Simulation summary

Q: What does DFT-PBE give for TaReB (tantalum rhenium boride) (No. 189)?
A: The magnetic moment is 0.0 μB/atom.

Q: What does DFT (r2SCAN) give for RuO5P (No. 15)?
A: The calculated VBM–CBM gap is 0.7 eV.

Task: estimate the DFT-PBE result for CsBi (P21/c).
Answer: ρ 5.34 g cm⁻³, signed distance to the hull of all other phases (positive above) 1 meV per atom and cohesive energy of the solid 2.02 eV atom⁻¹

Task: estimate the DFT-PBE result for Cs2Ni2CrS4 (cesium nickel chromium sulfide) (No. 63).
Answer: V/N 26 Å³ per atom

Q: What does DFT-PBE give for CsNiCrBr6 (cesium nickel chromium bromide) (No. 216)?
A: The V/N is 31 Å³ per atom.

Experiment gives Re2N (phase not stated) a formation enthalpy of 4.1 kJ/mol (298 K).
Task: estimate the DFT (r2SCAN) result for Re2N (rhenium nitride) (No. 194).
Answer: ΔHf 0.0 eV atom⁻¹

Task: estimate the r²SCAN+U result for MnOF (C2/m).
Answer: ρ 4.46 g cm⁻³ and signed distance to the hull of all other phases (positive above) 11 meV per atom

Measurements on AlP (F-43m) find a density of 2.4 g/cm³ (cubic, 300 K) and a cohesive energy of 197.6 kcal/mol (atomization energy per formula unit).
Task: estimate the DFT (r2SCAN) result for zinc-blende AlP (F-43m).
Answer: ρ 2.34 g cm⁻³, signed distance to the hull of all other phases (positive above) -587 meV per atom and cohesive energy of the solid 4.23 eV atom⁻¹

Q: What does r²SCAN+U give for Ba4Fe4O9 (barium iron oxide) (No. 35)?
A: The ρ is 5.78 g cm⁻³.

Q: What does DFT-PBE give for calcite-type TmBO3 (remark: 4f levels left out)?
A: The calculated VBM–CBM gap is 5.2 eV.

Q: What does r²SCAN+U give for Fr3CrF5 (francium chromium fluoride) (No. 127) (remark: the magnetic order is undecided)?
A: The magnetic moment is 0.4 μB/atom.

Q: What does DFT (r2SCAN) give for PrMn7O12 (Im-3)?
A: The ρ is 5.77 g cm⁻³, the signed distance to the hull of all other phases (positive above) is 9 meV per atom and the density of states at the Fermi energy is 0.16 per eV per atom.

Task: estimate the DFT-PBE result for Ce2SbN2 (No. 139).
Answer: V/N 21 Å³ per atom

Q: What does r²SCAN+D3 give for CaF2·4H2O (No. 1)?
A: The magnetic moment is 0.0 μB/atom.

Task: estimate the r²SCANh result for InAl2P3 (P3m1).
Answer: magnetic moment 0.0 μB/atom

Q: What does HSEsol give for ordered Cs0.5Rb0.5AuI3 (No. 8)?
A: The calculated smallest direct gap is 1.27 eV, the ρ is 5.59 g cm⁻³ and the signed distance to the hull of all other phases (positive above) is 4 meV per atom.

Q: What does DFT (r2SCAN) give for GdMgOsB6 (gadolinium magnesium osmium boride) (No. 10)?
A: The ΔHf is -0.4 eV atom⁻¹.

Q: What does DFT (r2SCAN) give for Li5Cu9Al2Si4 (lithium copper aluminum silicide) (No. 156)?
A: The ΔHf is -0.2 eV atom⁻¹.

Q: What does r²SCAN+rVV10 give for Tl2BaCl4 (thallium barium chloride) (No. 122)?
A: The magnetic moment is 0.0 μB/atom.

Task: estimate the hybrid DFT (HSE06) result for ReCl4 (rhenium chloride) (No. 18).
Answer: calculated smallest direct gap 2.24 eV

Task: estimate the r²SCAN+rVV10 result for NaZn13-type Cu13La.
Answer: calculated VBM–CBM gap 0.0 eV

Task: estimate the DFT (r2SCAN) result for NaTi2O4 (sodium titanium oxide) (No. 119) (remark: the magnetic order is undecided).
Answer: maximum magnetic moment on an individual atom 0.47 Bohr magnetons, saturation magnetization 0.15 T, magnitude of the spin polarisation P at the Fermi energy 92 % and min(E_non-FM) − EFM 2 meV per magnetic atom

Task: estimate the DFT-PBE result for LiCo2Ga4 (I4/mmm).
Answer: ΔHf -0.2 eV atom⁻¹

Q: What does r²SCAN+rVV10 give for CuK2Cl3F (No. 38)?
A: The V/N is 24 Å³ per atom.